{"formula": "Ni(tmeda)Cl₂/AlH(CH₃)₂ thermal ALD of Ni₂Al₃ on Al-terminated Ni₂Al₃(101̄1)", "case": "doses: 10 Pa for 2 s then 100 Pa for 10 s, with 5 s purges, tmeda: tetramethylethylenediamine", "xc": "a mean-field microkinetic model on r²SCAN+rVV10//rev-vdW-DF2 (worse than guessing on published processes)", "remark": "this model missed its lab check; the precursor already loosens a ligand as it lands; the model has no sink for the precursor's carbon, so any that stays limits growth; the precursor may be bound too weakly, as this method favours another spin; growth, off the film's composition, with solid AlN favoured; the co-reactant alone keeps depositing its own metal", "net Al deposition per ALD cycle at 100 °C [atoms/nm²]": 8.1, "net Ni deposition per ALD cycle at 100 °C [atoms/nm²]": 0.86}
{"formula": "thermal ALD of RuAl on Al/Ru-terminated RuAl(110) from Ru(acac)2(CO)2, then Al(CH3CH(CH2)CH3)3", "case": "doses: 10 Pa for 2 s then 100 Pa for 10 s, with 5 s purges, acac: acetylacetonate", "xc": "a mean-field microkinetic model on r²SCAN+rVV10//rev-vdW-DF2 (worse than guessing on published processes)", "remark": "this model missed its lab check; the model has no sink for the precursor's carbon, so any that stays limits growth; the slab's lower magnetic state isn't used; no growth of RuAl, with solid C favoured; that may be false, as this functional puts deposition too far uphill", "net Al deposition per ALD cycle at 400 °C [atoms/nm²]": 0.00, "net Ru deposition per ALD cycle at 400 °C [atoms/nm²]": 0.00}
{"formula": "thermal ALD of CuAl2 on Al/Cu-terminated θ-CuAl2(101) from Cu(hfac)(cod), then AlI3, then H2", "case": "doses: 10 Pa for 2 s then 100 Pa for 10 s then 100 Pa for 10 s, with 5 s purges, cod: 1,5-cyclooctadiene, hfac: hexafluoroacetylacetonate", "xc": "a mean-field microkinetic model on r²SCAN+rVV10//rev-vdW-DF2 (worse than guessing on published processes)", "remark": "this model missed its lab check; the precursor already loosens a ligand as it lands; the model has no sink for the precursor's carbon, so any that stays limits growth; saturation is unsure, as dense layers rebuild the surface; no growth of CuAl2, with solid C favoured; that may be false, as this functional puts deposition too far uphill", "net Al deposition per ALD cycle at 200 °C [atoms/nm²]": -0.0093, "net Cu deposition per ALD cycle at 200 °C [atoms/nm²]": 0.00, "net Al deposition per ALD cycle at 300 °C [atoms/nm²]": 0.00, "net Cu deposition per ALD cycle at 300 °C [atoms/nm²]": 0.00}